Computed values

Task: estimate the r2SCAN+rVV10 result for UZrC2 (space group R-3m).
Answer: density 10.35 g/cm³, energy above competing phases 15 meV/atom, cohesive energy 7.49 eV/atom and states at Fermi level 0.59 per eV per atom

As measured, ZrB (NaCl type, Fm-3m) has a density of 6.5 g/cm³.
Q: What does r2SCAN+rVV10 give for ZrB (space group R-3m)?
A: The density is 6.13 g/cm³, the energy above competing phases is 40 meV/atom, the cohesive energy is 6.91 eV/atom and the states at Fermi level is 0.30 per eV per atom.

Q: What does r2SCAN+rVV10 give for Ti5Cu3 (space group P4/mmm)?
A: The density is 6.01 g/cm³, the energy above competing phases is 24 meV/atom, the cohesive energy is 4.72 eV/atom and the states at Fermi level is 0.65 per eV per atom.

Measurements on TiRh (phase not stated) find a density of 8.31 g/cm³.
Task: estimate the r²SCAN result for TiRh (space group P4/mmm).
Answer: density 8.50 g/cm³, energy above competing phases 24 meV/atom, cohesive energy 5.85 eV/atom and states at Fermi level 1.12 per eV per atom